Task: estimate the optB86b-vdW on r2SCAN geometries result for vacancy-mediated nickel diffusion in orthorhombic Si2 Zr1 [Cmcm, orthorhombic] (replacing Si, paired with a vacancy on the Si sublattice, axis lengths c < a < b) (remark: not checked against measurements; activation energies built on it missed their lab check).
Answer: migration barrier E$_m$ (∥ [001]) 0.92 eV, in-plane (010) migration barrier, upper bound 1.05 eV, upper-bound activation energy for migration in three dimensions 1.73 eV and E$_{saddle}$,max (solute hops) − E$_{min}$ (solute–vacancy pair) 0.89 eV

Q: What does PBEsol give for palladium interstitial migration in θ-Al$_2$O$_3$ [C2/m, monoclinic] (path: the lowest for long-range travel along one line, charge 0) (remark: not checked against measurements)?
A: The migration energy barrier is 0.32 eV, the volume of migration, defined as +∂E$_m$/∂p is -1.3 Å³, the dE_m/dε for in-plane biaxial strain, (001) plane (ε > 0 in tension) is 9 meV/% and the slope of the hopping barrier versus tensile strain for uniaxial loading along [100] is -8 meV/%.